First-principles data

compound; case; method; remark; result
perovskite SrTiO3 with 1 Mg for Sr in 4 formula units; stress-free, space group Pm, pseudocubic axes a ≤ b ≤ c; DFT-PBEsol; "not checked against measurements; omits the quantum motion that keeps real SrTiO3 non-polar; includes local shifts around the defects"; "average polar displacement of Ti along a 0.066 Å; mean polar displacement Δ_Ti along b 0.000 Å; site-averaged Ti polar displacement δc 0.220 Å"
1st TS of Si-N scission in SiCN wet etching (etchant H3PO4, water solvent, cluster model Si(NH2)3-N(CH3)2); "3 further explicit waters, etchant at 1 mol/L, associative path; at this point: Si-O forms and H transfer"; B3LYP-D4/C-PCM; -; "interatomic distance r(Si-N) for the bond to the departing group 1.916 Å; unsigned wavenumber of the imaginary mode 63 cm-1; length of the forming Si–O bond 2.558 Å; bond angle between the attacking and departing groups 172 degrees"